HSE06 hybrid DFT predicts that O replacing As complexed with Sn replacing Ga in cubic gallium arsenide (charge +1, spin 1/2, about C3v symmetry, nucleus: As with 4 Ga at 2.44 to 2.46 Å, 4.81 Å from the atom with the most spin, mean of 3 alike) (remark: this charge is never the stable one; the isotropic part lacks core polarization; in a test radical the isotropic part was over 25% off the all-electron value) has an A_iso(⁷⁵As) of -3.37 MHz and a b(⁷⁵As) (anisotropic hf term, A∥ = a + 2b) of 0.89 MHz.
PBEsol on HSE06 geometries predicts that As replacing N complexed with Fe replacing Ga in wurtzite gallium nitride (space group P6_3mc) (charge 0, spin 5/2, about C3v symmetry, nucleus: As with 3 Ga at 2.27 Å and 1 Fe at 2.30 Å, part of the defect, 2.3 Å from the atom with the most spin) (remark: the isotropic part lacks core polarization; in a test radical the isotropic part was over 25% off the all-electron value) has an A_iso(⁷⁵As) of 68.9 MHz and a b(⁷⁵As) (anisotropic hf term, A∥ = a + 2b) of 7.82 MHz.